Computed values

Compound & System & Functional & Remark & E_CBM − ε(+1/-1) for the lowest-energy site at each q (hydride only at q = -1) [eV] & Ec − E(+1/-1), lowest-energy site for each charge state [eV] \\
\hline
interstitial H in a-InGaZnO4 at a reduced density of 4.75 g/cm³ & simulation cell of 168 atoms, sample ID 6 & HISS & a learned potential made the glass; not checked against measurements & -0.28 & 0.00 \\